{"formula": "elementary step CHOH* → CH* + OH* over Al/Cu-terminated CuAl2(101) (θ phase)", "xc": "rev-vdW-DF2", "r(C···O) of the scissile bond in the transition structure [Å]": 2.07, "imaginary frequency of the transition state (magnitude, rigid slab) [1/cm]": 271, "Q_ads^TS (Bader, net) [e]": -1.54, "zero-point energy correction to the forward activation energy [eV]": -0.08}
{"formula": "CC(O)CC(CF2)O* → CCCC(CF2)O* + O* on Al/Cu-terminated η2-CuAl(001) (axes b < c < a)", "xc": "rev-vdW-DF2", "remark": "the surface itself rearranges", "r(C···O) of the scissile bond in the transition structure [Å]": 1.93, "imaginary frequency of the transition state (magnitude, rigid slab) [1/cm]": 383, "Q_ads^TS (Bader, net) [e]": -3.76, "zero-point energy correction to the forward activation energy [eV]": -0.07}
{"formula": "elementary step HCOOH* → HCO* + OH* over Rh(111) in the presence of 3.0 preadsorbed PF3 species per nm²", "case": "cell cross-section 1.01 nm^2", "xc": "rev-vdW-DF2", "remark": "the barrier may be too high, as the path starts above the reactants' lowest state", "r(C···O) of the scissile bond in the transition structure [Å]": 2.06, "imaginary frequency of the transition state (magnitude, rigid slab) [1/cm]": 236, "Q_ads^TS (Bader, net) [e]": -0.55, "zero-point energy correction to the forward activation energy [eV]": -0.06}